DFT results

r2SCAN meta-GGA predicts that La₂InSn₉ (space group P4/mmm) has a perceptual lightness L* of 90, a CIE a* of 0.00, a CIELAB b* (+ yellow, − blue) of 3 and a colour coordinate C* (CIELAB) of 3. r2SCAN meta-GGA predicts that SrPd₃Ga₅ (space group Cmcm) has an absorption cross section per unit volume of a small sphere in water from 400 to 700 nm of 22 μm²/μm³ and an absorption cross section per unit volume of a small sphere in water from 700 to 1350 nm of 4.0 μm²/μm³. r2SCAN meta-GGA gives PdTiTeO₆ (space group P3̄1c) a hole eff. mass (ab plane) of 4.1 m0 and a hole eff. mass (c direction) of 12 m0. r2SCAN meta-GGA gives half-Heusler TmNiBi a mean Bader atomic volume of thulium of 16.1 Å3, a mean Bader atomic volume of nickel of 17.4 Å3 and a mean Bader atomic volume of bismuth of 31.1 Å3.